DFT results

## PbTe, sheet
PET-MAD-S 1.6 (machine-learned potential) results
remark: without LO-TO splitting
top zone-centre optical mode: 135 cm^-1

## Nb2Mo2CO3 (P3m1)
rev-vdW-DF2 results
electronic DOS in a window of about ±0.2 eV centered on the Fermi energy: 0.587 states/eV per atom

## Mn3FeNi12 (P4/mmm, No. 123), (001)-plane biaxial strain: +3%
SevenNet-l3i5 (machine-learned potential) results
strain energy per atom: 10.68 meV per atom
mean biaxial stress (tension positive): 4.783 GPa

## ordered Sn0.5Si1.5GeC (Pmm2, No. 25), biaxially strained by +2.4% in the (100) plane, cell otherwise fixed
PBE+D3 results
calculated bandgap energy: 0.00 eV

## ordered Cd0.5Zn0.5Se0.5Te0.5 (P3m1, No. 156), (0001)-plane biaxial strain: -0.5%
Stillinger-Weber (force field) results
strain energy per atom: 0.432 meV per atom
mean biaxial stress (tension positive): -0.501 GPa

## AlCu (P6_3/mmc, No. 194)
PBE results
calculated bandgap energy: 0.00 eV
experimental value: AlCu (C2/m): band gap = 0 eV (metallic, no gap)

## ordered Cd0.25Hg0.25Zn0.5S (P3m1, No. 156), biaxially strained by +2.4% in the (0001) plane, cell otherwise fixed
PBE results
strain energy per atom: 9.946 meV per atom
mean biaxial stress (tension positive): 2.812 GPa

## CaCNSb (R3m)
PBE0@PBE results
calculated bandgap energy: 1.51 eV

## Zr2Si3CGe4 (R3m, No. 160)
r2SCAN results
remark: doubtful
electronic DOS in a window of about ±0.2 eV centered on the Fermi energy: 0.453 states/eV per atom

## Au3In (P-3m1, No. 164)
PBEsol results
E_form: -0.01 eV atom⁻¹

## V3Mn3Sn2 (Amm2, No. 38), (001)-plane biaxial strain: +1.6%
PBEsol results
first-shell Mn bond distance (max.): 2.850 Å
lattice strain Δd/d_0 of the (001) planes: -1.543 %

## NaLaSi4 (Pmmm, No. 47)
PET-OMat-S (machine-learned potential) results
remark: without LO-TO splitting
top zone-centre optical mode: 447 cm^-1

## ZrTi2N3 (P-3m1, No. 164), at p = 7.5 GPa
PET-OMat-S (machine-learned potential) results
remark: without LO-TO splitting
top zone-centre optical mode: 581 cm^-1

## Ti2NbN3 (I4/mmm), +0.75% biaxial strain in the (001) plane
LAK results
electronic DOS in a window of about ±0.2 eV centered on the Fermi energy: 0.433 states/eV per atom

## rock-salt SnTe (Fm-3m, No. 225), uniaxial strain ∥ [110]: +2.4%, transverse dimensions constant
r2SCAN results
remark: doubtful: the gap is so narrow that the bands may be crossed or inverted
calculated bandgap energy: 0.04 eV
experimental value: unstrained SnTe (NaCl type, Fm-3m): band gap = 0.3 eV

## FeTe, freestanding sheet
PBEsol results
maximum site-projected spin moment: 1.785 μB

## Cs2PbCdBr6 (Pmm2)
LDA results
lattice constant a: 5.613 Å
b lattice parameter: 11.01 Å
unit-cell parameter c: 5.643 Å
density ρ: 5.070 g/cm^3
average distance from each atom to its closest neighbor: 2.940 Å
minimum first-shell coordination distance d_min of Pb: 2.816 Å

## rhombohedral BaTiO3, (0001)-plane biaxial strain: -2.4%
GLLB-SC results
calculated minimum direct energy gap: 4.547 eV
experimental value: unstrained BaTiO3 (tetragonal, P4mm): smallest direct gap = 3.13 eV (single crystal, 298 K, from k^2 extrapolation, optical absorption edge)

## tetragonal Mo5Si3
LDA results
electronic DOS in a window of about ±0.4 eV centered on the Fermi energy: 0.895 states/eV per atom

## Pb2TiSnO6 (Pmm2, No. 25), (001)-plane biaxial strain: -1%
SevenNet-0 (machine-learned potential) results
strain energy per atom: 0.831 meV per atom
mean biaxial stress (tension positive): -0.280 GPa

## ordered WS1.5Se0.5, freestanding sheet, uniaxial strain of -1% in the sheet plane, transverse to the shortest primitive vector
PBEsol results
lateral strain ε_lat (in-plane): 0.203 %

## Au (Im-3m)
r2SCAN results
electronic DOS in a window of about ±0.2 eV centered on the Fermi energy: 0.273 states/eV per atom
⟨v_F⟩: 14.65 10⁵ m/s
single-crystal elastic constant C11: 147.3 GPa
single-crystal elastic constant C12: 157.2 GPa
single-crystal elastic constant C44: 56.33 GPa

## gamma-Ge3N4
PBE results
V/N: 10.3 Å³ per atom

## InNaO (P4/mmm, No. 123), (001)-plane biaxial strain: -1.2%
LDA results
V/N: 15.5 Å³ per atom